DFT results

H-terminated Si(001)-(2×1) with rebonded SB steps, reaction SiCl4(g) + H* → SiCl3* + HCl(g) (exchange with a surface group; the two bonds swap partners) at a surface Si atom that is rebonded to a step, 4.73 nm² simulation cell / rev-vdW-DF2//r2SCAN+rVV10 (remark: not checked against measurements) / binding energy before reaction (negative if bound): -0.36 eV / reaction energy from separated reactants to separated products: 0.27 eV / reaction energy from separated reactants to adsorbed products, before desorption: 0.03 eV / desorption energy of the gaseous product: 0.24 eV
alpha-cristobalite SiO2 (101) with NH2 sites at an areal density of 4.9 per nm², reaction N-H* + Si2Cl6 → N-Si(SiCl3)Cl2* + HCl (first ligand exchange; SiCl3 = trichlorosilyl), 1.63 nm² simulation cell / HSE06-D3(BJ)//r2SCAN+rVV10 (remark: not checked against measurements; the surface is metastable, as it has a lower form) / binding energy before reaction (negative if bound): -1.06 eV / reaction energy from separated reactants to separated products: -0.39 eV / ΔE_rxn from the separated reactants to the separated products, at the most favourable site found: -0.49 eV / reaction energy from separated reactants to adsorbed products, before desorption: -0.92 eV / desorption energy of the gaseous product: 0.53 eV